Calculated properties

Calculations on FeCo<sub>2</sub>NiB<sub>2</sub> [Fmm2, no. 42] (-2% (100) biaxial strain) with DFT (PBE) yield a density of electronic states g(E) within roughly 0.2 eV on either side of the Fermi level of 0.953 states/eV per atom, a spin polarisation in the vicinity of the Fermi level of -48.09 % and a largest atomic spin magnetic moment of 1.808 μ_B.